First-principles data

At the r²SCAN level, CSi<sub>2</sub>Sn in Fmm2 (-1% uniaxial strain along [001]) shows a calculated band gap of 0.00 eV.
According to DFT-LDA, rock-salt indium nitride has a calculated band gap of 0.20 eV. Measurements on InN (P63mc) find a band gap of 0.7 eV (approximate).
According to HSE06@PBE, Ga2InN3 in P3m1 has a calculated band gap of 1.55 eV.
At the HSE level, zinc-blende aluminum phosphide shows a calculated band gap of 2.31 eV. In the lab, it shows a band gap of 2.45 eV (300 K).